PBEsol ΔSCF on r2SCAN+rVV10 geometries gives a Cl atom (bonded to Ta, and to Ru of the surface; one of 2 alike) of intact adsorbed TaCl5 on pristine ruthenium (0001) substrate (surface coverage 0.99 nm⁻²) (remark: not checked against measurements) a Cl 2p3/2 XPS chemical shift from Cl in the 2.32 Å Cl–Ta bond of gas-phase TaCl₅ (work function of the adsorbate-free surface added) of -1.32 eV.
HSE06 ΔSCF on r2SCAN+rVV10 geometries predicts that a Cl atom (bonded to Ta; Cl-Ta 2.31 Å; one of 4 alike) of intact adsorbed TaCl5 on amorphous SiO₂ bearing 4.1 silicon-bound CH₃ groups per square nanometer (surface coverage 0.69 nm⁻²) (remark: not checked against measurements; one small patch, and a learned potential made the glass) has a ΔEb(Cl 2p3/2) relative to the Ta-bound Cl site in an isolated TaCl₅ molecule (2.27 Å from its non-H neighbor) of -2.13 eV.